Simulation summary

Calculations on a shorted capacitor of wurtzite AlN (0001) between Co(0001) electrodes (8 cation planes thick, hcp Co strained to fit the film, abrupt single-domain model, at the interface that the polarization points toward) with r2SCAN+rVV10 (remark: not checked against measurements; an electrode reconstructed) yield an areal density of Al(film)–Co(electrode) contacts of 29.2 per nm², a minimum distance between Al in the film and Co in the electrode of 2.48 Å and an average Al(film)–Co(electrode) contact distance of 2.74 Å.